DFT results

* H/Ru(0001) (EtCp precoverage 1.9 nm⁻²), 1.59 nm² cell: r²SCAN+rVV10//rev-vdW-DF2 (remark: the same calculation in rev-vdW-DF2 missed its lab check on clean surfaces) formation energy relative to H$_2$(g) -0.72 eV
* hydroxylated α-cristobalite SiO$_2$(101) (single silanols, 4.9 OH/nm²), surface O atom (bonded to Si, and to Si of the adsorbate; 0.4 Å below the adsorbate-free surface's top heavy atom) beside the adsorbed product of the step O-H* + SiMe3Cl → O-SiMe2Cl* + CH4, coverage 0.61 per nm²: r²SCAN ΔSCF on r²SCAN+rVV10 geometries (remark: its lab check passed, but had no case like this; the product may have lower forms) O 1s core-level binding energy (CLBE, from the surface's pre-adsorption vacuum level, aligned to one measured peak) 537.96 eV, O 1s binding energy shift relative to the substrate peak -0.01 eV, O 1s CLS in the initial-state approximation, relative to the substrate peak 0.09 eV, final-state term of ΔE$_B$(O 1s) relative to the substrate peak -0.10 eV
* Si–Si bond scission in SiH(GeH$_3$)(SiH$_3$)-SiH$_3$ (SiGe cluster model) by aqueous F⁻, 3 further explicit waters, etchant at 1 mol/L, an alternative to the lowest path found, associative path: r²SCAN-D4/SMD//B3LYP-D4 (remark: this method missed its lab check) Gibbs free energy barrier at 25 °C (largest rise from the reactants or any preceding minimum) 121.0 kJ mol⁻¹
* the gas-phase dissociation ZrF4(py)⁺ (in loosely held pieces) → ZrF4 + pyridine⁺, py: pyridine: ωB97M-V//ωB97X-D3(BJ) (remark: not checked against measurements) dissociation energy D_0 0.24 eV
* clean Mo(110), reaction Hhfac → C5HF6O2* + H* (by C-H scission; Hhfac = hexafluoroacetylacetone (enol)), 1.12 nm² cell, gas at 10 Pa: transition-state theory on rev-vdW-DF2//r²SCAN+rVV10 (remark: this method missed its lab check on sticking probabilities; assumes that the H is carried off) log10 of the net rate per site in s⁻¹ at 150 °C, ignoring competing reactions 4.2, log10 of the net rate per site in s⁻¹ at 250 °C, ignoring competing reactions 4.2, log10 of the net rate per site in s⁻¹ at 350 °C, ignoring competing reactions 4.2, log10 of the net rate per site in s⁻¹ at 450 °C, ignoring competing reactions 4.1
* formation of HBr and SiH$_2$(OH)(SiH$_3$) from H$_2$O and SiH$_2$Br(SiH$_3$) in aqueous solution, undissociated molecules at 1 mol/L in pure water, no explicit solvent: PBE0-D3(BJ)/SMD//B3LYP-D4 (remark: checked against only a few measurements) change in Gibbs energy on reaction at 25 °C 19.7 kJ mol⁻¹
* non-crystalline In–Ga–Zn oxide with [In]:[Ga]:[Zn] = 5:1:6, O atom (bonded to 2 In and 1 Zn; 2.49 Å from the defect) at an O vacancy (charge +2; the missing O was bonded to 3 In; nearest metals In at 2.3 Å, In at 2.5 Å, In at 3.0 Å, In at 3.2 Å and In at 3.3 Å): HSE06 on r²SCAN geometries (remark: such values missed their lab check; a learned potential made the glass; includes a lasting rearrangement of the glass) ¹⁷O C_Q 5.60 MHz
* amorphous-phase CaMgSi$_2$O$_6$, reaction Mg-O + H2O → Mg-OH + H-O of one molecule with one Mg-O bond, at one 1.97 Å bond picked as typical, with the attacked Mg bonded to 6 O, and the leaving O to 1 Si, 1 Mg and 1 Ca at angles of 101° and 129° to the bond, with the molecule beside it, before it reacts: r²SCAN+rVV10 (remark: a learned potential made the glass; other bonds change too) Mg(attacked)–O(leaving) distance 1.96 Å, distance from the molecule-derived O to the attacked Mg site 5.84 Å, r(O_mol···H_transferred) 0.98 Å, internuclear distance r from the migrating H to the leaving-group O 4.21 Å